Computed values

RPBE predicts that a substitutional vanadium atom in W (remark: the same calculation in PBEsol missed its lab check) has an isotropic elastic dipole (positive for lattice expansion) of -4.6 eV.

RPBE gives Sc on Cu's site in Cu in Fm-3m (remark: the same calculation in PBEsol missed its lab check) an isotropic elastic dipole (positive for lattice expansion) of 7.6 eV.

r²SCAN predicts that a substitutional Cu impurity at the Ti site in rock-salt TiC in Fm-3m (remark: not checked against measurements) has an isotropic elastic dipole (positive for lattice expansion) of -1.3 eV.

r²SCAN predicts that a substitutional Nb impurity at the Ru site in B2 AlRu (remark: not checked against measurements) has an isotropic elastic dipole (positive for lattice expansion) of 10.0 eV.

DD-r2SCAN gives a substitutional S atom in C in Fd-3m (lowest-energy configuration for each charge state) an isotropic elastic dipole in charge state +2 with the Fermi level at the VBM (positive for lattice expansion) of 22.3 eV.

PBEsol gives a substitutional Re impurity at the Sc site in L12 ScAl₃ (remark: not checked against measurements) an isotropic elastic dipole (positive for lattice expansion) of -6.1 eV.

RPBE gives a substitutional Ag impurity at the Co site in fluorite-type CoSi₂ in Fm-3m (remark: not checked against measurements) an isotropic elastic dipole (positive for lattice expansion) of 13.3 eV.

HSE06 gives a substitutional Hf atom in Ge (lowest-energy configuration for each charge state) an elastic dipole P at charge 0, with P_ij = P δ_ij (positive for expansion of the host) of 6.8 eV.